{"compound": "AlTi₃Rh₁₂", "space_group": "Fmm2", "method": "DFT (r2SCAN)", "E_f [eV per atom]": -0.56}